* amorphous InGaZnO4, O atom (bonded to 1 Ga and 3 Zn; 3.17 Å from the defect) at an O vacancy (charge +2; the missing O was bonded to 3 In and 1 Zn; nearest metals Zn at 1.7 Å, In at 2.2 Å, In at 2.3 Å, Ga at 3.1 Å and Ga at 3.3 Å): DFT (r2SCAN) (remark: not checked against measurements; a learned potential made the glass; includes a lasting rearrangement of the glass; without the cell's charged background, about 0.2 eV higher per unit of positive charge; with the core hole its sign may differ) O 1s binding energy shift without final-state effects, relative to the O average in the defect-free film 0.59 eV, initial-state O 1s core-level shift (CLS) from the same atom's binding energy in the pristine structure -0.41 eV